Simulation summary

Within r²SCAN on HSE06 geometries, a defect pair of a substitutional gold impurity and a hydrogen interstitial in Si-I (charge -1, spin 1/2, about C1 symmetry, nucleus: Si with 3 Si at 2.32 to 2.35 Å, 1 Au at 2.45 Å and 1 H at 2.62 Å, with the most spin) (remark: the isotropic part lacks core polarization) is found to have a ²⁹Si Fermi contact term of -110 MHz and a b(²⁹Si) (A∥ = a + 2b) of -25.7 MHz.